{"formula": "Ru monomer on Cu(111) with a quarter of the first-layer atoms replaced by W", "xc": "DFT-PBEsol", "remark": "the same calculation in r2SCAN+rVV10 missed its lab check on metal adatoms; the adatom is metastable, as it's lower once it enters or rearranges the surface; the added element's arrangement is assumed", "adsorption energy relative to the free atom (negative = bound) [eV]": -6.339}
{"formula": "Cu monomer on W(110) with a quarter of the first-layer atoms replaced by Mo", "xc": "RPBE", "remark": "the same calculation in r2SCAN+rVV10 missed its lab check on metal adatoms; the added element's arrangement is assumed", "adsorption energy relative to the free atom (negative = bound) [eV]": -3.080}
{"formula": "a single Rh adatom on Ru(0001)", "xc": "DFT-PBEsol", "remark": "the same calculation in r2SCAN+rVV10 missed its lab check on metal adatoms", "adsorption energy relative to the free atom (negative = bound) [eV]": -5.714}
{"formula": "a single Cu adatom on two layers of pseudomorphic Ti on Ta(110)", "xc": "r2SCAN+rVV10", "remark": "this method missed its lab check on metal adatoms; the added element's arrangement is assumed", "adsorption energy relative to the free atom (negative = bound) [eV]": -3.802}
{"formula": "single Mo atom adsorbed on Co(0001)", "xc": "RPBE", "remark": "the same calculation in r2SCAN+rVV10 missed its lab check on metal adatoms; functionals disagree on its spin", "adsorption energy relative to the free atom (negative = bound) [eV]": -3.409}
{"formula": "single molybdenum adatom on molybdenum (110) with silicon on a quarter of the top-layer lattice sites", "xc": "RPBE", "remark": "the same calculation in r2SCAN+rVV10 missed its lab check on metal adatoms; the added element's arrangement is assumed", "adsorption energy relative to the free atom (negative = bound) [eV]": -4.319}
{"formula": "a single Ru adatom on Ir(110)", "xc": "DFT-PBEsol", "remark": "the same calculation in r2SCAN+rVV10 missed its lab check on metal adatoms; functionals disagree on its spin", "adsorption energy relative to the free atom (negative = bound) [eV]": -6.965}
{"formula": "single rhodium adatom on rhodium (111) with zirconium on a quarter of the top-layer lattice sites", "xc": "DFT-PBEsol", "remark": "the same calculation in r2SCAN+rVV10 missed its lab check on metal adatoms; the added element's arrangement is assumed", "adsorption energy relative to the free atom (negative = bound) [eV]": -5.451}